DFT results

Formula  Space group  Case  Functional  Specific surface energy [J/m^2]
Ta2Si  I4/mcm  (211) surface  r²SCAN  2.72